[PBEsol] (100) BaAl4 surface (space group I4/mmm, No. 139), 13.6 Å thick film: surface energy = 0.88 J/m²